DFT results

Crystal; Space group; Theory; Result
C₁₄H₈Cl₂; P1̄, no. 2; r²SCAN+rVV10; "average Bader volume of C 10.2 Å³; average Bader volume of H 6.4 Å³; average Bader volume of Cl 27.9 Å³"
La₂RhIrGa intermetallic; P4/nmm, no. 129; r²SCAN; "average Bader volume of La 23.4 Å³; average Bader volume of Rh 19.5 Å³; average Bader volume of Ir 33.6 Å³; average Bader volume of Ga 21.3 Å³"
Y₄Hf₃O₁₂ (yttrium hafnium oxide); P1̄, no. 2; r²SCAN; "average Bader volume of Y 12.2 Å³; average Bader volume of Hf 10.3 Å³; average Bader volume of O 14.0 Å³"
RaCo2(PO4)2·H2O; C2; r²SCAN+U; "average Bader volume of Ra 28.4 Å³; average Bader volume of Co 10.0 Å³; average Bader volume of H 1.9 Å³; average Bader volume of P 2.8 Å³; average Bader volume of O 15.1 Å³"
Y₃Zn₂Al intermetallic; P4/mmm, no. 123; r²SCAN; "average Bader volume of Y 17.6 Å³; average Bader volume of Zn 27.2 Å³; average Bader volume of Al 30.2 Å³"
BaPt4Al6; P-6m2; r²SCAN; "average Bader volume of Ba 22.9 Å³; average Bader volume of Pt 31.5 Å³; average Bader volume of Al 7.4 Å³"
Sr₃Nb₅O₁₅ (strontium niobium oxide); P4/mbm, no. 127; r²SCAN; "average Bader volume of Sr 17.1 Å³; average Bader volume of Nb 9.1 Å³; average Bader volume of O 14.0 Å³"
Ti₃Pd₄Sn₂ intermetallic; P3̄m1, no. 164; r²SCAN; "average Bader volume of Ti 11.3 Å³; average Bader volume of Pd 19.3 Å³; average Bader volume of Sn 19.2 Å³"
Zr₆TiIn₅ intermetallic; P2/m, no. 10; r²SCAN; "average Bader volume of Zr 19.0 Å³; average Bader volume of Ti 16.4 Å³; average Bader volume of In 26.2 Å³"
Zr₂Ti₄Cu₃N₃ (zirconium titanium copper nitride); C2/c, no. 15; r²SCAN; "average Bader volume of Zr 14.6 Å³; average Bader volume of Ti 9.5 Å³; average Bader volume of Cu 18.1 Å³; average Bader volume of N 11.3 Å³"
Zr3PdPt2In2Al; Amm2; r²SCAN; "average Bader volume of Zr 14.4 Å³; average Bader volume of Pd 23.8 Å³; average Bader volume of Pt 27.4 Å³; average Bader volume of In 20.0 Å³; average Bader volume of Al 8.5 Å³"
K₃NaTl₂Cl₆ (potassium sodium thallium chloride); C2/m, no. 12; r²SCAN+rVV10; "average Bader volume of K 21.1 Å³; average Bader volume of Na 10.2 Å³; average Bader volume of Tl 31.8 Å³; average Bader volume of Cl 36.3 Å³"